At the r²SCAN+rVV10 level, hexagonal TaSi₂(101̄0) on top of cubic CsPbF₃(110) shows a shortest distance across the interface of 1.99 Å and a potential step due to the interface dipole of 0.92 eV. At the r²SCAN+rVV10 level, rhombohedral Bi₄Se₃(0001) on top of rhombohedral CaCN₂(011̄2) shows a shortest distance across the interface of 3.15 Å and a potential step due to the interface dipole of 0.23 eV.